orthorhombic Li<sub>2</sub>MgCl<sub>2</sub>Br<sub>2</sub> (space group Cmmm) by PBE0 => calculated smallest valence-to-conduction band gap at the same k-point 7.002 eV